Calculated properties

| Compound | Case | Method | Remark | Result |
|---|---|---|---|---|
| the reaction CH3OH* → CH3* + OH* on Ru(0001) precovered with 1.3 (Cp) per nm² | 1.59 nm² cell | harmonic transition-state theory on rev-vdW-DF2 | this method missed its lab check on clean surfaces' barriers; a structure isn't fully relaxed; a lower path, on which other bonds change too, may exist | log10(kf/s⁻¹) at 200 °C -0.8; log10(kf/s⁻¹) at 300 °C 1.8; log10(kf/s⁻¹) at 400 °C 3.7; log10 of the site-normalized backward rate constant in s⁻¹ at unit coverages, 300 °C -7.1; log10 of the reactive sticking coefficient at 300 °C, neglecting site blocking by the layer -8.8 |
| the reaction AlI3* → AlI2* + I* on Al/Rh-terminated RhAl(110) precovered with 5.9 Cl per nm² | 1.01 nm² cell | harmonic transition-state theory on rev-vdW-DF2 | this method missed its lab check on clean surfaces' barriers; an adsorbate has partly split; a ligand has nearly left the adsorbed molecule; the saddle has no imaginary mode on a rigid slab; may be too fast, as any rise to the separated fragments isn't counted | log10(kf/s⁻¹) at 200 °C 8.6; log10(kf/s⁻¹) at 300 °C 9.3; log10(kf/s⁻¹) at 400 °C 9.7 |
| surface step SiCH3* + H* → CH4* + Si* over Co/Si-terminated CoSi2(110) | - | harmonic transition-state theory on rev-vdW-DF2 | this method missed its lab check on barriers | log10 of the forward rate coefficient in s⁻¹ per surface site at 200 °C, for unit coverages of the reactants -8.8; log10 of the forward rate coefficient in s⁻¹ per surface site at 300 °C, for unit coverages of the reactants -4.9; log10 of the forward rate coefficient in s⁻¹ per surface site at 400 °C, for unit coverages of the reactants -2.2; log10 of the site-normalized backward rate constant in s⁻¹ at unit coverages, 300 °C -1.4 |
| reaction MoH2Cp2* → MoH2(cyclo[CCHCHCHCH])(Cp)* + H* on Mo(321) precovered with 6.6 CO per nm² | supercell area of 1.67 nm² | harmonic transition-state theory on r2SCAN+rVV10//rev-vdW-DF2 | the same calculation in rev-vdW-DF2 missed its lab check on clean surfaces' barriers; an adsorbate's ring lies on the surface, and has nearly left its metal; the barrier may be too low, as DFT didn't follow the whole path; DFT didn't follow the whole path; may be too fast, as any rise to the separated fragments isn't counted | log10(kf/s⁻¹) at 200 °C 8.8; log10(kf/s⁻¹) at 300 °C 9.6; log10(kf/s⁻¹) at 400 °C 10.1 |
| scission of surface-bound CCCHC(O)CO into surface-bound CCCHCO and CO on Rh(100) | - | harmonic transition-state theory on r2SCAN+rVV10//rev-vdW-DF2 | the same calculation in rev-vdW-DF2 missed its lab check on barriers | log10(kf/s⁻¹) at 200 °C 11.2; log10(kf/s⁻¹) at 300 °C 11.6; log10(kf/s⁻¹) at 400 °C 11.8; log10 of the site-normalized backward rate constant in s⁻¹ at unit coverages, 300 °C 0.9 |
| reaction Ru(C6H6)(chd)* → Ru(C6H6)* + chd* on Al-terminated RuAl(100) precovered with 1.2 chd per nm² | 1.61 nm² cell, chd: 1,3-cyclohexadiene | harmonic transition-state theory on rev-vdW-DF2 | this method missed its lab check on clean surfaces' barriers; no saddle, and the path may rise further; may be too fast, as any rise to the separated fragments isn't counted | log10(kf/s⁻¹) at 200 °C -21.0; log10(kf/s⁻¹) at 300 °C -15.2; log10(kf/s⁻¹) at 400 °C -11.1; log10 of the reactive sticking coefficient at 300 °C, neglecting site blocking by the layer -26.0 |
| cyclo[CH(SiH3)CHCHCHCH]* → cyclo[CH(SiH2)CHCHCHCH]* + H* on the Ni/Si-terminated NiSi(010) surface (axes b < a < c) | - | harmonic transition-state theory on RPBE//rev-vdW-DF2 | - | log10(kf/s⁻¹) at 200 °C 12.3; log10(kf/s⁻¹) at 300 °C 12.5; log10(kf/s⁻¹) at 400 °C 12.6; log10 of the site-normalized backward rate constant in s⁻¹ at unit coverages, 300 °C 8.7; log10 of the reactive sticking probability at 300 °C 0.0 |
| the reaction ZrBr4* + AlCl3* → AlBrCl3* + ZrBr3* on Al-terminated D023-ZrAl3(110) | - | harmonic transition-state theory on optB88-vdW//rev-vdW-DF2 | the same calculation in rev-vdW-DF2 missed its lab check on barriers; a lower path, on which other bonds change too, may exist; a reactant or product has no intact minimum | log10 of the forward rate coefficient in s⁻¹ per surface site at 200 °C, for unit coverages of the reactants -11.0; log10 of the forward rate coefficient in s⁻¹ per surface site at 300 °C, for unit coverages of the reactants -6.8; log10 of the forward rate coefficient in s⁻¹ per surface site at 400 °C, for unit coverages of the reactants -3.9 |
| dissociation of Ir(cyclo[C(CH2)CHCHCHCH])(COD)* into Ir(COD)* and cyclo[C(CH2)CHCHCHCH]* on the Ir(111) surface | cod: 1,5-cyclooctadiene | harmonic transition-state theory on r2SCAN+rVV10//rev-vdW-DF2 | the same calculation in rev-vdW-DF2 missed its lab check on barriers; an adsorbate's ring lies on the surface, and has nearly left its metal | log10(kf/s⁻¹) at 200 °C 8.5; log10(kf/s⁻¹) at 300 °C 9.4; log10(kf/s⁻¹) at 400 °C 10.0 |
| surface reaction Hf(NH2)F(ads) → Hf(HF)(NH)(ads) on HfN(100) with Hf/N termination | - | harmonic transition-state theory on optB88-vdW//rev-vdW-DF2 | the same calculation in rev-vdW-DF2 missed its lab check on barriers; the path's real top is probably higher; probably too high; only an estimate, as no saddle converged; a reactant or product has no intact minimum | log10(kf/s⁻¹) at 200 °C -15.4; log10(kf/s⁻¹) at 300 °C -10.1; log10(kf/s⁻¹) at 400 °C -6.3 |
| decomposition of WBr5* to WBr4* + Br* over silicon-terminated tetragonal WSi2(112) with preadsorbed iodine (5.6 atoms/nm²) | supercell area of 1.24 nm² | harmonic transition-state theory on optB88-vdW//rev-vdW-DF2 | the same calculation in rev-vdW-DF2 missed its lab check on clean surfaces' barriers; the surface itself rearranges; the layer has a lower arrangement that the search missed; the layer rearranges into a higher form than its reference, and a lower one may exist; may include a further rebuilding of the surface; may be too fast, as any rise to the separated fragments isn't counted | log10(kf/s⁻¹) at 200 °C 7.4; log10(kf/s⁻¹) at 300 °C 8.2; log10(kf/s⁻¹) at 400 °C 8.8 |
| reaction MoCp2* → Mo(cyclo[CCHCHCHCH])(Cp)* + H* on Si-terminated hexagonal MoSi2(10-11) | - | harmonic transition-state theory on r2SCAN+rVV10//rev-vdW-DF2 | the same calculation in rev-vdW-DF2 missed its lab check on barriers; the surface itself rearranges; a lower path, on which other bonds change too, may exist; a much lower path may exist | log10(kf/s⁻¹) at 200 °C -3.0; log10(kf/s⁻¹) at 300 °C 0.1; log10(kf/s⁻¹) at 400 °C 2.3 |